[r²SCAN+rVV10] amorphous SiO2 with 4.1 OH per nm², etch step (*O)SiF3 + HF(g) + H2O(g) → *OH + H2O(g) + SiF4(g) (HF breaking the last Si-O back bond, with H2O as the proton's relay; once the site has reacted with 2 HF), at a site where one Si atom starts bonded to F at 1.57, F at 1.57, F at 1.57, O at 1.59 Å, 1.45 nm² cell (remark: one patch of a glass that a learned potential made; one site of one small amorphous model; the surface is metastable, as it has a lower form): zero-point correction to the activation barrier (from the adsorbed state) = 0.00 eV, zero-point correction to the transition-state energy (relative to the separated reactants) = 0.18 eV, zero-point correction to the co-adsorption energy of both molecules before reaction = 0.18 eV, zero-point correction to the reaction energy (from the separated reactants to the separated products) = 0.06 eV
[r²SCAN+rVV10] Si(100)-(2×1):F with one F per dimer atom, etch step (*Si)2SnF2 + HF(g) → (*Si)SnF3 + *SiH (HF breaking the Sn-Si back bond; once the site has reacted with 1 F2; Sn in place of the reacting Si atom), simulation box with 1.18 nm² in-plane area: zero-point correction to the activation barrier (from the adsorbed state) = -0.14 eV, zero-point correction to the transition-state energy (relative to the separated reactants) = -0.07 eV, zero-point correction to the adsorption energy before reaction = 0.07 eV, zero-point correction to the reaction energy (from the separated reactants to the product) = 0.01 eV
[r²SCAN+rVV10] hydrogen-passivated silicon (001) surface with 2×1 periodicity, reaction H* + H* → H2(g) (recombinative desorption) at the two atoms of one dimer (Si-H and Ge-H), slab model with a 2.36 nm² lateral cell (remark: other bonds change too; the surface rearranged as it relaxed): zero-point correction to the activation barrier = -0.09 eV, zero-point correction to the reaction energy (to the separated products) = -0.15 eV